DFT results

formula	space group	functional	WF [eV]
(210) HfCu4Si2 surface	P4_2/mnm	DFT-r2SCAN	4.4